{"compound": "Al₂GeSe", "space_group": "I4̄2d", "system": "Si_{Al} defect", "method": "r²SCAN with HSE06 band edges", "remark": "further charges may be stable", "unpaired electrons (charge +1)": 0.00, "unpaired electrons (charge 0)": 1}
{"compound": "Cu2In2SeS3", "space_group": "C2", "system": "N on S's site, site 2b at 0 0.21 0.5", "method": "r²SCAN with HSE06 band edges", "unpaired electrons (charge 0)": 1, "unpaired electrons (charge -1)": 0.00}